Calculated properties

Calculations on the initial uptake of (1-ethyl-1,4-cyclohexadiene)(ethylbenzene)ruthenium after the inhibitor acetic acid (100 Pa; a layer with a one-molecule gap in each cell wherever it stays) on pristine Ru(0001) compared to a-SiO2 with a surface OH density of 4.1 per nm² (gas-phase precursor at a pressure of 10 Pa) with transition-state theory on r²SCAN+rVV10 (no better than guessing on published processes) (remark: this method missed its lab check on sticking probabilities; first steps on ideal surfaces, not a film's selectivity; one patch of a glass that a learned potential made; the limits are for a further step that takes 1 s or no time; the reference surface relaxed to a lower form; the slab has a lower form; this approach missed its lab check on selectivity; uptake on Ru(0001) is rough; uptake on SiO2 is rough) yield a log10 uptake-rate ratio, Ru(0001) over SiO2, at 150 °C (lower bound) of -8.7, a log10 uptake-rate ratio, Ru(0001) over SiO2, at 250 °C (lower bound) of -6.6, a log10(uptake rate on Ru(0001) / uptake rate on SiO2) at 150 °C, upper limit of -4.1 and a log10(uptake rate on Ru(0001) / uptake rate on SiO2) at 250 °C, upper limit of -0.2.